Computed values

At the DFT (r2SCAN) level, AgCLa₄ (space group C2/c) shows a magnetic moment per atom of 0.20 μB per atom. At the DFT (r2SCAN) level, Sc4MgHf (space group P4/mmm) shows a magnetic moment per atom of 0.00 μB per atom. At the DFT (r2SCAN) level, Co₂Ga₃Y₃ (space group Cmcm) shows a magnetic moment per atom of 0.00 μB per atom. At the DFT (r2SCAN) level, Eu₂F₈Rb (space group C2/m) shows a magnetic moment per atom of 0.00 μB per atom. At the DFT (r2SCAN) level, AlPd₅Ti₄ (space group Pmmm) shows a magnetic moment per atom of 0.00 μB per atom. According to DFT (r2SCAN), Ti6RhSn2 (space group P-62m) has a magnetic moment per atom of 0.00 μB per atom. According to DFT (r2SCAN), CoPd2Ag (space group R-3m) has a magnetic moment per atom of 0.62 μB per atom. According to DFT (r2SCAN), Cl₁₈HLi₆Zr₆ (space group P1) has a magnetic moment per atom of 0.03 μB per atom. According to DFT (r2SCAN), Ag₂Cu₂F₇ (space group C2/m) has a magnetic moment per atom of 0.00 μB per atom. At the r2SCAN+U level, F₁₂Mg₃MnTl₄ (space group Im3̄m) shows a magnetic moment per atom of 0.25 μB per atom. At the DFT (r2SCAN) level, CrFe₃Zr₂ (space group P6₃/mmc) shows a magnetic moment per atom of 0.00 μB per atom. According to r2SCAN+U, CuLi₄O₆Os (space group C2) has a magnetic moment per atom of 0.00 μB per atom. According to DFT (r2SCAN), Ba₄BiGa (space group C2/c) has a magnetic moment per atom of 0.14 μB per atom. According to DFT (r2SCAN), Cu₅Zr₃ (space group P4/mmm) has a magnetic moment per atom of 0.00 μB per atom. According to r2SCAN+U, F₂Li₂O₂V (space group Cm) has a magnetic moment per atom of 0.14 μB per atom. According to DFT (r2SCAN), Fe₂MoTa₃ (space group P4/mmm) has a magnetic moment per atom of 0.00 μB per atom. According to DFT (r2SCAN), FeGaHf (space group Amm2) has a magnetic moment per atom of 0.22 μB per atom. According to r2SCAN+rVV10, EuI₆Zr (space group C2/c) has a magnetic moment per atom of 0.88 μB per atom. According to DFT (r2SCAN), Fe₅Ge (space group Cmmm) has a magnetic moment per atom of 2.18 μB per atom. According to DFT (r2SCAN), WFe4Pt5 (space group P4/mmm) has a magnetic moment per atom of 0.00 μB per atom. According to DFT (r2SCAN), C₂TeZr₄ (space group R3̄m) has a magnetic moment per atom of 0.05 μB per atom. According to r2SCAN+U, Br₆NaPu₂ (space group R3) has a magnetic moment per atom of 1.22 μB per atom. At the r2SCAN+U level, Ba₃O₉Ti₂V (space group C2/m) shows a magnetic moment per atom of 0.00 μB per atom. According to DFT (r2SCAN), FeSn₂Y₆ (space group P6̄2m) has a magnetic moment per atom of 0.12 μB per atom. According to DFT (r2SCAN), Al₅Ir₆Mn (space group Cmmm) has a magnetic moment per atom of 0.38 μB per atom. According to DFT (r2SCAN), NpO₆Rb₂Y₂ (space group C2/m) has a magnetic moment per atom of 0.00 μB per atom. At the r2SCAN+U+rVV10 level, K2VBr4 (space group Cmmm) shows a magnetic moment per atom of 0.43 μB per atom. According to DFT (r2SCAN), Cr₃MnTi₂ (space group R3̄m) has a magnetic moment per atom of 0.00 μB per atom. At the DFT (r2SCAN) level, BaCaLa (space group P4/nmm) shows a magnetic moment per atom of 0.00 μB per atom. According to r2SCAN+U, weberite-type Ag₂CrF₇Ni (space group Imma) has a magnetic moment per atom of 0.09 μB per atom. According to r2SCAN+rVV10, C₁₂H₄CoS₁₂ (space group P1̄) has a magnetic moment per atom of 0.00 μB per atom. At the DFT (r2SCAN) level, Sc3Co7Ga2 (space group R-3m) shows a magnetic moment per atom of 0.00 μB per atom.